crystal, symmetry, case, method, remark, result
Ag3Ti2 (110) surface, No. 129, 9.4 Å thin film, PBEsol, -, E_surf 1.6 J m-2
Pt2Se8SnTa, No. 6, "neutral Ta self-interstitial, vs. pure elements, 24 atoms/cell", r²SCAN, doubtful: it includes the strain energy of another functional's geometry, E_f 0.8 eV
CuZn15, No. 187, "Ga on the Zn site (site 1 of 5), 1 in every 45 substituted", r²SCAN, -, cell length a 5.377 Å; cell length c 8.877 Å; mean distance between the dopant and its 12 nearest neighbours 2.738 Å; relative change in volume per atom 0.634 %
Ga4TeSe3, P63mc, -, LAK, doubtful: it includes the strain energy of another functional's geometry, formation energy -0.6 eV/atom
HgP2 (11-20) surface, No. 8, 10.0 Å thin film, HISS+SOC, doubtful: it includes the strain energy of another functional's geometry, E_surf 0.4 J m-2
Mg6NiO8, Fm-3m, "neutral O vacancy (6-fold site), 60-atom cell", r²SCAN, -, total spin magnetic moment of the cell 2 Bohr magnetons; largest atomic spin magnetic moment 0.517 Bohr magnetons
CrGe2LiO6 (010) surface, No. 15, 8.5 Å thin film, BEEF-vdW, -, ionization potential 5.3 eV
Hf2Zr2SiC2, Cmcm, -, r²SCAN, -, crystallographic density Dx 8.880 g/cm3; average nearest-neighbor distance 2.352 Å; cell length a 3.401 Å; lattice parameter b 11.19 Å; cell length c 11.63 Å; mean Zr–neighbor distance (2 nearest neighbors) 2.304 Å
O4SnV (110) surface, No. 109, 9.2 Å thin film, HSE06, doubtful, theoretical band gap 0.8 eV
InPt6Ti, No. 123, "neutral In-site vacancy, 32-atom host supercell", r²SCAN, -, mean density of states in a window of roughly ±0.4 eV centred on EF 0.592 states/eV per atom
AgCoCu5, No. 1, "Fe on the Cu site (next to 1 Ag, 1 Co and 10 Cu), 1 in every 20 substituted", HSE06, -, mean density of states in a window of roughly ±0.4 eV centred on EF 0.259 states/eV per atom; near-EF spin polarization -5.95 %; total spin magnetic moment of the cell 3.371 Bohr magnetons; largest atomic spin magnetic moment 3.409 Bohr magnetons
copper niobate, No. 2, -, r²SCAN, not the ground state, net magnetic moment μ 0.1 μB per atom
GaIn3Se3Te, No. 31, "neutral Ga on the Se site (site 3 of 3), 32-atom host supercell", DD-r2SCANH, -, theoretical HOMO-LUMO gap 0.000 eV; largest atomic spin magnetic moment 0.208 Bohr magnetons
ThIn2PbTe4, P2/m, -, r2SCAN+rVV10, -, theoretical widest band gap in the vicinity of the Fermi level 0.657 eV; theoretical HOMO-LUMO gap 0.657 eV
Sb2Sc6W, No. 157, "neutral Sc-site vacancy (11-fold site), 27-atom host supercell", r²SCAN, -, average outward movement of the atoms coordinating the defect site -0.022 Å; largest host-atom relaxation distance 0.373 Å
K6O2Se (11-20) surface, No. 162, 13.8 Å thin film, HSE06, -, E_surf 0.3 J m-2
CaMgSb2 (100) surface, No. 59, 4.4 Å thin film, HSE06, -, E_vac − E_CBM 3.7 eV
In3N7Sc4, No. 71, "Ge on the In site (site 2 of 2), 1 in every 6 substituted", LDA, -, theoretical widest band gap in the vicinity of the Fermi level 1.227 eV; theoretical HOMO-LUMO gap 0.000 eV
Al3BN2P2 (11-20) surface, No. 156, 6.6 Å thin film, HSE12s, doubtful: this k-mesh is coarse for a metal, ionization potential 5.7 eV
MgSiPAs, Cc, "(010) surface, 12.4 Å film", HSE06, -, theoretical minimum direct band gap 1.684 eV
NiSe4S2F2, Cm, -, r2SCAN+rVV10, doubtful: it includes the strain energy of another functional's geometry, formation energy -0.6 eV/atom
I4Li2Sn, No. 2, "In on the Sn site, 1 in every 5 substituted", PBEsol, -, theoretical widest band gap in the vicinity of the Fermi level 1.174 eV; theoretical HOMO-LUMO gap 0.000 eV
orthorhombic barium orthosilicate, -, "Sc on the Ba site (20-fold site), 1 in every 8 substituted", r²SCAN, -, cell length a 7.521 Å; lattice parameter b 5.711 Å; cell length c 10.52 Å; average nearest-neighbor distance at the doped site 2.027 Å; relative change in volume per atom 0.961 %
AgCsS3, No. 15, -, PBEsol, -, theoretical band gap 1.1 eV